First-principles data

[r2SCAN meta-GGA] RbOH [P21/m], -0.75% biaxial strain in the (010) plane: average electron effective mass = 0.43 m₀